First-principles data

Task: estimate the HSE06+D3(BJ) result for Pt₅Se₈Te₂ (P3m1).
Answer: density of states within about 0.4 eV of the Fermi level 0.253 states/eV per atom

Q: What does HLE17 give for the neutral Vac(Sn) defect in BiSn₂Ba₃O₉ (P-3m1) (cell size N_atoms = 30) (remark: doubtful: a missing or small moment may come from starting with too little spin, or none)?
A: The density of states within about 0.4 eV of the Fermi level is 0.612 states/eV per atom.

Task: estimate the r²SCAN result for the Fe(Ga) defect (site 3 of 8) in Ga₈N₃P₃Sb₂ (Cm) (12.5% Fe-doped).
Answer: density of states within about 0.4 eV of the Fermi level 0.115 states/eV per atom, spin polarisation near the Fermi level -28.75 %, net spin moment of the cell 3.773 μB and largest spin moment on one atom 3.179 μB

Task: estimate the r²SCAN+rVV10 result for the Au(Pd) defect in Al₃Pd₂PtZr₃ (P31m) (sublattice concentration 1/6).
Answer: density of states within about 0.4 eV of the Fermi level 0.608 states/eV per atom

Task: estimate the MVS result for the neutral Auᵢ defect in AuNiBa₂As₂ (P-6m2) (cell size N_atoms = 24) (remark: doubtful: a label or description may not fit the structure that was computed).
Answer: density of states within about 0.4 eV of the Fermi level 0.323 states/eV per atom

Q: What does HSE06 give for Ca substituting for La (8-fold site) in SrMg4La5 (P4/mmm) (1 in 20)?
A: The density of states within about 0.4 eV of the Fermi level is 0.899 states/eV per atom.

Task: estimate the r²SCAN result for Ta5B2P (Fmmm).
Answer: density of states within about 0.4 eV of the Fermi level 0.197 states/eV per atom

Q: What does SCAN+rVV10 give for Al₄Cu₂Co (R-3m)?
A: The density of states within about 0.4 eV of the Fermi level is 0.384 states/eV per atom, the spin polarisation near the Fermi level is -19.88 % and the largest spin moment on one atom is 0.986 μB.